When In₈AuAg₃ (No. 87) is calculated with PET-MAD-S 1.6 (machine-learned potential), the Voigt–Reuss–Hill shear modulus is 12.73 GPa, the Young's modulus (Voigt–Reuss–Hill average) is 35.46 GPa, the highest Γ-point phonon frequency of the simulation cell is 163.8 cm⁻¹, the energy relative to the P422 ordering is 0.955 meV per atom, the Poisson's ratio ν_H in the Hill approximation is 0.393 and the polycrystalline P-wave velocity is 2.858 km/s. We ran MACE-MPA-0 (machine-learned potential) on Ta₂Sr₃O₈ (No. 166) (+2% uniaxial strain along [1-100]) and found that its V/N is 16.6 Å³/atom. When Mn6BSi2 (P-62m) (no spin) is calculated with r2SCAN, the V/N is 10.1 Å³/atom. When Na₂Ge₂Se₅ (No. 14) is calculated with HSE06, the average distance from the Na site to its first coordination shell is 3.227 Å. We ran MVS on MnMgSi (No. 129) (+2.4% uniaxial strain along [001], other dimensions held) and found that its average DOS within approximately ±0.2 eV of the Fermi level is 0.556 states/eV per atom, its spin polarisation of the electronic states near the Fermi level is 0.11 % and its largest atomic spin magnetic moment is 2.898 μ_B. We ran r2SCAN on NaYSrSe₃ (No. 63) and found that its electron band mass is 0.53 mₑ. When ScNiLiAl (F-43m) is calculated with BLYP, the average DOS within approximately ±0.2 eV of the Fermi level is 0.998 states/eV per atom and the mean magnitude of the group velocity on the Fermi surface is 2.396 10⁵ m/s. We ran mBJ on Mg₅CaAs₄ (No. 164) (+2% biaxial strain in the (0001) plane) and found that its orientationally averaged effective hole mass (harmonic average) is 0.296 mₑ. When Ga₂Cd₃Sr (No. 191) is calculated with r2SCAN, the B_0 is 48 GPa. We ran PBEsol+D3 on Cd3Zn3S4Se2 (C2/m) and found that its computed band gap is 0.00 eV. We ran r2SCAN on B₅AlN₄Sb₂ (No. 146) and found that its formation energy is -0.07 eV per atom. When C₄HN₅ (No. 14) is calculated with rVV10, the electron band mass is 2.41 mₑ.